Computed values

The C-vacancy pair (C_B–v_N) in h-BN (P63/mmc) (at the measured lattice, charge 0) was studied in r²SCAN (remark: such values missed their lab check), where its initial-state N 1s binding-energy shift from the perfect crystal (one atom 1.8 Å from the defect's centre) equals 0.95 eV, its initial-state N 1s binding-energy shift from the perfect crystal (one atom 1.9 Å from the defect's centre) equals 0.90 eV, its initial-state N 1s binding-energy shift from the perfect crystal (mean over 2 atoms 2.5 Å from the defect's centre) equals 0.35 eV, its initial-state N 1s binding-energy shift from the perfect crystal (one atom 3.2 Å from the defect's centre) equals -0.25 eV, its initial-state N 1s binding-energy shift from the perfect crystal (one atom 3.3 Å from the defect's centre, the lower in value of 2 sorts there) equals -0.26 eV and its initial-state N 1s binding-energy shift from the perfect crystal (one atom 3.3 Å from the defect's centre, the higher in value of 2 sorts there) equals -0.19 eV. The F-Mg pair (F_N–Mg_Ga) in hexagonal GaN (charge -1) was studied in r²SCAN (remark: such values missed their lab check), where its initial-state N 1s binding-energy shift from the perfect crystal (one atom 3.5 Å from the defect's centre) equals -0.23 eV, its initial-state N 1s binding-energy shift from the perfect crystal (one atom 3.7 Å from the defect's centre) equals -0.64 eV and its initial-state N 1s binding-energy shift from the perfect crystal (one atom 4.1 Å from the defect's centre) equals -0.54 eV.